According to HSEsol, the point defect Sb_{Te} (site 1 of 3) in WMoSTe3 in Cm, No. 8 (1 in 12) (remark: doubtful) has a calculated max. energy gap near EF of 0.493 eV, a cell spin magnetic moment of 0.250 μB and a maximum local spin moment of 0.091 μB.